Within DFT-PBE, the rhombohedral BiAlO3 (11-20) surface [R3c, no. 161] (8.1 Å thick) is found to have a surface energy γ of 0.96 J/m^2.
the ZrTiSiGe (010) surface [P21/m, no. 11] (5.6 Å thick) was studied in PET-MAD-S 1.6 (machine-learned potential), where its surface energy γ equals 1.80 J/m^2.
Within DFT-PBE, the Ag2ZnSnO4 (010) surface [C2/m, no. 12] (4.8 Å thick) is found to have a surface energy γ of 0.88 J/m^2.
Within DFT-PBE, the β-germanium(IV) nitride (0001) surface [P63/m, no. 176] (4.6 Å thick) (remark: doubtful: it includes the strain energy of another functional's geometry) is found to have a surface energy γ of 1.94 J/m^2.
Within DFT-PBE, the RuCuAl4 (100) surface [I422, no. 97] (5.9 Å thick) (remark: doubtful: it includes the strain energy of another functional's geometry) is found to have a surface energy γ of 1.66 J/m^2.
The (100) surface of Y3Al2 [P42/mnm] (8.2 Å film) was studied in DFT-PBE, where its surface energy γ equals 1.19 J/m^2.
the AgGaSeTe (010) surface [Cm, no. 8] (7.9 Å thick) was studied in DFT-PBEsol (remark: doubtful: the cells may differ in a second way, such as a distortion that only some of them made, so their differences needn't come from the stated change), where its surface energy γ equals 0.28 J/m^2.
the ordered In0.5Ga0.5Te (11-20) surface [R-3m, no. 166] (8.3 Å thick) was studied in PW91, where its surface energy γ equals 0.21 J/m^2.
The (11-20) surface of rhombohedral Sb [R-3m] (10.9 Å film) was studied in DFT-PBE, where its surface energy γ equals 0.37 J/m^2.
Within r²SCAN+rVV10, the osmium dioxide (100) surface [P42/mnm, no. 136] (4.5 Å thick) (remark: doubtful: it includes the strain energy of another functional's geometry) is found to have a surface energy γ of 2.39 J/m^2.
Within DFT-r2SCAN, the BAlN2 (010) surface [Pmn21, no. 31] (10.1 Å thick) (remark: doubtful: it includes the strain energy of another functional's geometry) is found to have a surface energy γ of 6.13 J/m^2.
Within DFT-PBE, the CoPdSi2 (001) surface [P21, no. 4] (4.7 Å thick) is found to have a surface energy γ of 0.92 J/m^2.
Within DFT-PBEsol, the (010) surface of In2GaP2As [Imm2] (18.4 Å film) is found to have a surface energy γ of 0.72 J/m^2.
Within SevenNet-l3i5 (machine-learned potential), the MgRuN2 (11-20) surface [R3m, no. 160] (6.5 Å thick) is found to have a surface energy γ of 0.64 J/m^2.
the LiFeP (100) surface [P4/nmm, no. 129] (9.1 Å thick) was studied in DFT-PBEsol (remark: doubtful), where its surface energy γ equals 1.85 J/m^2.
the In2Ga2AlP5 (010) surface [Cm, no. 8] (7.9 Å thick) was studied in r²SCAN+D4 (remark: doubtful: it includes the strain energy of another functional's geometry), where its surface energy γ equals 0.92 J/m^2.
Within DFT-PBE, the PbSiGe2 (11-20) surface [P3m1, no. 156] (8.3 Å thick) (remark: doubtful: it includes the strain energy of another functional's geometry) is found to have a surface energy γ of 0.46 J/m^2.
Within DFT-PBEsol, the ordered AlP0.8As0.2 (100) surface [I-4, no. 82] (13.1 Å thick) is found to have a surface energy γ of 1.53 J/m^2.
the titanium orthosilicate (010) surface [Cmmm, no. 65] (12.6 Å thick) was studied in rigid-ion Morse (force field), where its surface energy γ equals 1.69 J/m^2.
The (010) surface of Sc2AlInN4 [Cm] (7.8 Å film) was studied in BLYP (remark: doubtful: it includes the strain energy of another functional's geometry), where its surface energy γ equals 1.95 J/m^2.
Within MACE-MPA-0 (machine-learned potential), the AgAl4 (10-11) surface [R-3m, no. 166] (10.0 Å thick) is found to have a surface energy γ of 0.86 J/m^2.
Within PET-OMAD-S (machine-learned potential), the (010) surface of ZrTi2N3 [Immm] (6.6 Å film) is found to have a surface energy γ of 1.33 J/m^2.
The (010) surface of Ru2PtNi [C2/m] (6.7 Å film) was studied in SevenNet-l3i5 (machine-learned potential), where its surface energy γ equals 2.10 J/m^2.
Within PET-OMat-S (machine-learned potential), the InAl2Sb3 (11-20) surface [P3m1, no. 156] (9.0 Å thick) is found to have a surface energy γ of 0.45 J/m^2.
the C54 titanium digermanide (100) surface (8.7 Å thick) was studied in DFT-r2SCAN, where its surface energy γ equals 1.52 J/m^2.
Within MEAM (force field), the CoCu (001) surface [Pmmn, no. 59] (10.0 Å thick) is found to have a surface energy γ of 1.50 J/m^2.
Within DFT-r2SCAN, the CoNi2Si6 (100) surface [Immm, no. 71] (7.6 Å thick) (remark: doubtful: it includes the strain energy of another functional's geometry) is found to have a surface energy γ of 1.62 J/m^2.
the FeCoNi (11-20) surface [P3m1, no. 156] (6.1 Å thick) was studied in DFT (LDA) (remark: doubtful: it includes the strain energy of another functional's geometry), where its surface energy γ equals 3.25 J/m^2.
The (100) surface of B3N2P [Imm2] (8.3 Å film) was studied in rSCAN (remark: doubtful: it includes the strain energy of another functional's geometry), where its surface energy γ equals 0.94 J/m^2.
Within DFT-PBEsol, the NbCu (11-20) surface [P63/mmc, no. 194] (6.0 Å thick) is found to have a surface energy γ of 2.18 J/m^2.
the ordered Ge0.5Sn0.5O2 (010) surface [Cmmm, no. 65] (10.0 Å thick) was studied in rev-vdW-DF2 (remark: doubtful: it includes the strain energy of another functional's geometry), where its surface energy γ equals 1.39 J/m^2.
The (001) surface of NaTl [Fd-3m] (11.2 Å film) was studied in DFT-PBEsol, where its surface energy γ equals 0.41 J/m^2.